Within r2SCAN with a full core hole, an O atom (neighbours Zn at 1.83 Å (which has 3 O), Zn at 1.96 Å (4 O), Zn at 2.02 Å (4 O), In at 2.40 Å (6 O); 2.82 Å from the defect) at an O vacancy (charge +2; the missing O was bonded to 1 Ga and 3 Zn; nearest metals Zn at 2.2 Å, Ga at 2.2 Å, Zn at 2.2 Å, Zn at 2.6 Å and Ga at 3.2 Å) in amorphous In-Ga-Zn oxide (In:Ga:Zn = 2:1:3) (1 eV broadening, energy scale calibrated to ZnO's measured peak) (remark: such values missed their lab check; a learned potential made the glass; includes a lasting rearrangement of the glass) is found to have an O K-edge XANES peak energy (peak 5 of 5) of 546.1 eV.